* Q³ α-cristobalite SiO2(101) surface (4.9 SiOH nm⁻²), band of the Si-O stretch of OH bonded to Si (mixed with the motion of the slab's own bonds; 3 modes per cell) at the reacting site after the step O-H* + HfBr4 → O-HfBr3* + HBr, 1.6 nm² cell: r²SCAN+rVV10 (remark: not checked against measurements; the product may have lower forms) infrared intensity I⊥ (per cell, field perpendicular to the surface plane) 48 km/mol
* NH2/H-terminated Si(100)-(2×1) (one of each per dimer, all NH2 on the same side of the dimer row), band of the C-C stretch of CH3 bonded to C (mixed with the rock of CH3 bonded to C; the higher in wavenumber of 2 such; one mode per cell) at the reacting site after the step N-H* + Hf(NEtMe)4 → N-Hf(NEtMe)3* + HNEtMe, 1.2 nm² cell: DFT-PBEsol (remark: not checked against measurements; the product may have lower forms) infrared intensity I⊥ (per cell, field perpendicular to the surface plane) 1.7 km/mol